adsorbate-free Mo(110), one impact of a neutral 25 eV H atom, perpendicular incidence, nominal impact point 0.1 Å from the topmost Mo, incidence axis 0.10 Å from Mo in the top layer and 1.47 Å from Mo 2.1 Å below that layer, T_s = 0 K, depth zero at the host's topmost atom and increasing into the bulk | r²SCAN molecular dynamics (remark: one trajectory, not a mean; leaves out the loss to the electrons, which may be larger) | instantaneous slab kinetic energy (t = 0.1 fs): 0.00 eV | instantaneous slab kinetic energy (t = 1 fs): 0.00 eV | instantaneous slab kinetic energy (t = 1.9 fs): 0.00 eV | instantaneous slab kinetic energy (t = 2.8 fs): 0.02 eV | instantaneous slab kinetic energy (t = 3.4 fs): 0.26 eV | instantaneous slab kinetic energy (t = 4.3 fs): 0.97 eV
bare Ru(0001), one impact of a neutral 25 eV H atom, incident along the normal, aimed at a point 0.1 Å from the highest Ru atom, on a line that passes 0.10 Å from Ru at the top and 1.48 Å from Ru 2.0 Å below the top, slab at 0 K, depths below the host's highest atom, negative above it | r²SCAN molecular dynamics (remark: the pseudopotentials make the closest collision's repulsion too high; one trajectory, not a mean; leaves out the loss to the electrons, which may be larger) | instantaneous slab kinetic energy (t = 0.1 fs): 0.00 eV | instantaneous slab kinetic energy (t = 1 fs): 0.00 eV | instantaneous slab kinetic energy (t = 1.9 fs): 0.00 eV | instantaneous slab kinetic energy (t = 2.8 fs): 0.01 eV | instantaneous slab kinetic energy (t = 3.3 fs): 0.22 eV | instantaneous slab kinetic energy (t = 4.4 fs): 0.95 eV